With DFT-r2SCAN, we obtain for Na3TaF8 (space group C2/c) a hole effective mass at 3° from the c* axis of 12 m0 and an effective mass of holes at 3° to the a-axis of 35 m0.
Calculations on triclinic V4P7O24 (space group P-1, triclinic) with r²SCAN+U yield a m* of holes at 9° from the normal to (100) of 28 m0.
With r²SCAN+rVV10, we obtain for triclinic C13H10N2O2 (space group P-1, triclinic) a hole effective mass mh* at 2° from [010] of 1.2 m0 and a c-axis hole mass mh,c of 20 m0.
With r²SCAN+rVV10, we obtain for monoclinic CuBi2Cs4Cl12 (space group C2/m, monoclinic) an effective mass of holes at 10° to the a-axis of 1.3 m0, a hole effective mass along b of 3.4 m0 and a hole effective mass at 10° from the c* axis of 7.9 m0.